Computed values

Calculations on MgC₂ (space group #12) with DFT-r2SCAN yield a theoretical band gap of 2.75 eV.
Calculations on Ru₂PdNiSiGe₃ (space group #6) with HSE12s yield a theoretical band gap of 0.00 eV.
With DFT-r2SCAN, we obtain for FePd₃Pt₅ (space group #44) (↑↓↑↓ spin stacking of (110) planes) a theoretical band gap of 0.00 eV.
Calculations on MgAg₂SnS₄ (space group #111) with r2SCANh yield a theoretical band gap of 1.61 eV.
Calculations on BaZn₂Si₂O₇ (space group #63) (+4.5% shear, axes [100] and [001]) with DFT-HSE06 yield a theoretical band gap of 5.25 eV.
With DFT-HSE06, we obtain for stannite Cu2HgSnSe4 (space group I-42m) (+2% biaxial strain in the (001) plane, other dimensions held) a theoretical band gap of 0.21 eV. In the lab, unstrained Cu2HgSnSe4 (tetragonal, I-42m) shows a band gap of 0.17 eV.
Calculations on CoNiSi₄ (space group #59) (biaxially strained by +3% in the (100) plane) with WC yield a theoretical band gap of 0.00 eV.
Calculations on Ca₂SnO₄ (space group #139) (P = 16 GPa) with vdW-DF3-opt2 yield a theoretical band gap of 3.75 eV. As measured, Ca2SnO4 (Pbam) at ambient pressure has a band gap of 5.05 eV.
Calculations on Ba₃CaTe₂Se₂ (space group #44) with DFT-HSE06 yield a theoretical band gap of 2.40 eV.
Calculations on Pb5SnS3Te3 (space group P3m1) (-1.2% uniaxial strain along [0001]) with B3LYP yield a theoretical band gap of 1.16 eV.
With DFT-HSE06, we obtain for PbSiGe₂ (space group #38) (using the SnSiGe₂ cell parameters) a theoretical band gap of 0.00 eV.
Calculations on Hf₃NbC₂Si₂ (space group #156) with WC yield a theoretical band gap of 0.00 eV.
With DFT (LDA), we obtain for Zn₂MoO₅ (space group #5) a theoretical band gap of 1.81 eV.
Calculations on TiV3In2Ge2 (space group P3m1) with BEEF-vdW yield a theoretical band gap of 0.00 eV.
Calculations on KFeF6 (space group R-3) (on the lattice of KOsF6) with DFT-r2SCAN yield a theoretical band gap of 1.90 eV.
Calculations on γ-tungsten oxide (W₁₈O₄₉) (biaxially strained by +0.75% in the (001) plane) with DFT-HSE06 (remark: doubtful: the cell isn't fully relaxed) yield a theoretical band gap of 0.00 eV.